Simulation summary

Within rev-vdW-DF2, MoOF(ads) → MoO(ads) + F(ads) on the Mo(111) surface is found to have a molybdenum-fluorine distance in the activated complex (bond being broken) of 3.03 Å, a magnitude of the imaginary vibrational wavenumber at the saddle point, slab kept rigid of 47 cm⁻¹, a net QTAIM charge on the adsorbate in the transition state of -1.16 e and a zero-point energy contribution to the forward activation barrier of -0.01 eV.
F loss from adsorbed Mo(NH₂)F₃ to give Mo(NH₂)F₂* and F* on β-Mo₂N(001) with Mo/N termination was studied in rev-vdW-DF2 (remark: an earlier saddle may be higher), where its molybdenum-fluorine distance in the activated complex (bond being broken) equals 3.40 Å, its magnitude of the imaginary vibrational wavenumber at the saddle point, slab kept rigid equals 52 cm⁻¹, its net QTAIM charge on the adsorbate in the transition state equals -1.27 e and its zero-point energy contribution to the forward activation barrier equals -0.03 eV.